| crystal | case | theory | remark | ³¹P Fermi contact hyperfine constant [MHz] | ³¹P dipolar HFC A_dip (A∥ = A_iso + 2A_dip) [MHz] |
|---|---|---|---|---|---|
| GaP | Mg–H complex (Mg_Ga–H_i), charge -1, spin 1/2, about Cs symmetry, nucleus: P with 1 H at 1.55 Å, 3 Ga at 2.34 to 2.49 Å and 1 Mg at 2.49 Å, 2.49 Å from the atom with the most spin | PBEsol on HSE06 geometries | this charge is never the stable one; the isotropic part lacks core polarization; in a test radical the isotropic part was over 25% off the all-electron value | 462 | -16.3 |
| InP | Mn-for-In substitution, charge -1, spin 5/2, about Td symmetry, nucleus: P with 1 Mn at 2.48 Å and 3 In at 2.54 Å, 2.48 Å from the atom with the most spin, mean of 4 alike | DD-PBE0 on HSE06 geometries | the isotropic part lacks core polarization | 8.36 | 0.53 |